DFT results

Within hybrid DFT (HSE06), Ba3CaIr2O9 in P-3m1 is found to have a computed band gap E_g of 0.00 eV. Fe3S in I-4 was studied in hybrid DFT (HSE06), where its computed band gap E_g equals 0.00 eV. Within hybrid DFT (HSE06), NaMnTiS4 in P2/m is found to have a computed band gap E_g of 0.00 eV. Within hybrid DFT (HSE06), orthorhombic C15H9N in Fdd2 is found to have a computed band gap E_g of 2.95 eV. Within DFT (r2SCAN), CrFe2Zn in Cmm2 is found to have a computed band gap E_g of 0.00 eV. tetragonal VInMgO4 in P4_1 was studied in hybrid DFT (HSE06), where its computed band gap E_g equals 2.95 eV. cubic Fr3Sb in Fm-3m was studied in r2SCAN+rVV10, where its computed band gap E_g equals 0.60 eV. monoclinic V2HfLi3S6 in C2/m was studied in hybrid DFT (HSE06), where its computed band gap E_g equals 1.15 eV. Within DFT (r2SCAN), orthorhombic Ga3Na8RbP6 in Pnma is found to have a computed band gap E_g of 1.11 eV. trigonal PtThAs in P3m1 was studied in DFT (r2SCAN), where its computed band gap E_g equals 0.00 eV. tetragonal Zr4Sc15Y in P4/mmm was studied in DFT (r2SCAN), where its computed band gap E_g equals 0.00 eV. Within DFT (r2SCAN), trigonal La3N2Se in P-3m1 is found to have a computed band gap E_g of 0.00 eV. Within hybrid DFT (HSE06), triclinic AlInCu2Se2S2 in P1 is found to have a computed band gap E_g of 1.73 eV. triclinic C30H30N6O4 in P-1 was studied in hybrid DFT (HSE06), where its computed band gap E_g equals 0.45 eV. triclinic C21H13CdNO4 in P-1 was studied in hybrid DFT (HSE06), where its computed band gap E_g equals 3.54 eV. rhombohedral NbLaCa2O6 in R3 was studied in hybrid DFT (HSE06), where its computed band gap E_g equals 5.33 eV.